Calculated properties

* *CH₃CH₂OH → *CH₂CH₂OH + *H on Rh(111) predosed with chlorine to 6.0 atoms nm⁻², 1.01 nm² of surface per periodic cell: RPBE//rev-vdW-DF2 (remark: not checked against measurements) energy change of the surface reaction, each species adsorbed on its own 0.85 eV
* anatase TiO₂:Zr (5 Zr_Ti per 8 f.u.), one SQS supercell relaxed to zero stress, P2 symmetry, parent anatase axes, a ≤ b: r²SCAN+rVV10 (remark: this method missed its lab check) wavenumber of the soft transverse optical phonon polarised along a 256 cm-1, soft phonon frequency for polarization along b 256 cm-1, soft-mode frequency ωs in the c direction 307 cm-1, fraction of the a-axis ionic permittivity due to the soft mode 0.24, relative contribution of the soft mode to the lattice dielectric constant along b 0.24, ratio of the soft-mode dielectric strength to the ionic permittivity along c 0.42
* 3C-SiC [F-43m], Se on C's site, charge +1, 1 unpaired electron, no free-carrier scattering, 1e20 defects/cm³: PBEsol (partly with r²SCAN force constants) + T-matrix and Boltzmann transport (remark: the same calculation in r2SCAN missed its lab check on dopants that give free carriers; the defect's scattering is probably a little low; leaves out scattering by the defect's spin or reorientation) mode-averaged phonon-defect scattering rate at 2 THz with only the interatomic force constants (IFCs) perturbed 0.056 ns⁻¹, mode-averaged phonon-defect scattering rate at 3 THz with only the interatomic force constants (IFCs) perturbed 0.35 ns⁻¹, mode-averaged phonon-defect scattering rate at 4 THz with only the interatomic force constants (IFCs) perturbed 1.5 ns⁻¹, mode-averaged phonon-defect scattering rate at 6 THz with only the interatomic force constants (IFCs) perturbed 21 ns⁻¹, mode-averaged phonon-defect scattering rate at 8 THz with only the interatomic force constants (IFCs) perturbed 120 ns⁻¹, mode-averaged phonon-defect scattering rate at 12 THz with only the interatomic force constants (IFCs) perturbed 59 ns⁻¹
* (3 NH₂ + 1 NH₃) per 4 top Al atoms on AlN(0001), reaction N-H* + Ru(C6H6)(chd) → N-Ru(C6H6)(chd·H)* (Ru(C6H6)(chd) = (benzene)(1,3-cyclohexadiene)ruthenium), cell footprint 1.00 nm²: optB88-vdW//r²SCAN+rVV10 (remark: r2SCAN+rVV10 missed its lab check on barriers; a lower path may exist; the polar slab has an unscreened field) Ea from the adsorbed state 2.32 eV, TS energy relative to separated reactants 1.57 eV
* neutral Rb atom interacting with a second neutral Rb atom in vacuum, Φ = V/VC, with VC the bare-nucleus Coulomb repulsion, lowest electronic state found: scalar-relativistic r²SCAN (remark: not checked against measurements) V(r)/[Z₁Z₂e²/(4πε₀r)] at a separation of 1.3 Å 0.00473, V(r)/[Z₁Z₂e²/(4πε₀r)] at a separation of 1.4 Å 0.00368, V(r)/[Z₁Z₂e²/(4πε₀r)] at a separation of 1.5 Å 0.00286, V(r)/[Z₁Z₂e²/(4πε₀r)] at a separation of 1.6 Å 0.00222, V(r)/[Z₁Z₂e²/(4πε₀r)] at a separation of 1.8 Å 0.00134, V(r)/[Z₁Z₂e²/(4πε₀r)] at a separation of 2 Å 0.000802
* the gas-phase reaction VO(OiPr)3 → V(OiPr)3 + O: PBE0-D3(BJ) d(V-O) to the leaving ligand in the reactant 1.569 Å, sum of Wiberg-Mayer bond orders to the leaving ligand 1.98, relaxed force constant of the dissociating bond 841 N/m, net Bader charge on the leaving group in the reactant -0.82 e, bond snapping energy (electronic, unrelaxed fragments) 678 kJ/mol
* bond scission in CH₂C* to give CH₂* and a carbon adatom on the Si-terminated PtSi(011) facet (axes ordered b < a < c): optB88-vdW//rev-vdW-DF2 (remark: not checked against measurements; the surface itself rearranges) energy change of the surface reaction, each species adsorbed on its own 1.39 eV
* reaction TiCl4* + SiI3* → TiCl3* + SiClI3* on Si-terminated C49-TiSi2(021) (axes a < c < b): optB88-vdW//rev-vdW-DF2 (remark: this method puts whole depositions too far uphill; the surface itself rearranges; an adsorbate has partly split) energy change of the surface reaction, each species adsorbed on its own 0.11 eV
* alpha-aluminum oxide [R-3c, no. 167], substitutional P impurity at the O site (P_O), total magnetic moment 1 μB for q = 0 and 0 μB for q = -1: r²SCAN + one-dimensional multiphonon theory with HSE06 coupling (remark: other routes probably dominate; such values missed their lab check badly, and real capture can be far faster) direct nonradiative multiphonon hole capture cross section at T = 300 K, initial charge state -1 5.4e-24 cm²
* polar orthorhombic (Pca21) Hf0.5Zr0.5O2 with Cr on 18.8% of the cation sites and compensating vacancies on 4.69% of the O sites, stress-free, one quasi-random Hf13Zr13Cr6O61 cell, single domain, axis 1 the long one and 3 along the polarization as counted from fluorite: DFT (LDA) (remark: not checked against measurements) piezoelectric stress constant e33 -1.63 C m⁻², piezoelectric stress constant e31 -0.28 C m⁻², piezoelectric stress constant e32 -0.79 C m⁻², piezoelectric stress constant e15 -0.13 C m⁻², piezoelectric stress constant e24 0.58 C m⁻²
* t-ZrO₂ (space group P42/nmc) co-doped with 12.5% Al and 6.25% Ge on cation sites plus 3.12% compensating V_O per O site, 0 GPa, Zr₂₆Al₄Ge₂O₆₂ quasirandom supercell, single configuration: HSE06 on r²SCAN+rVV10 geometries (remark: the same calculation in r2SCAN+rVV10 missed its lab check; the polar phase is strongly distorted; the tetragonal cell is distorted, and is tetragonal only on average) total energy relative to the ferroelectric orthorhombic phase (Pca21) -106.1 meV per formula unit
* WF6 adsorbed on bare bixbyite In2O3(111), coverage 0.56 per nm², intact: HSE06-D3//r²SCAN+rVV10 (remark: not checked against measurements; at best metastable, as a reacted form is lower in r2SCAN+rVV10) adsorption energy (negative if bound) -2.01 eV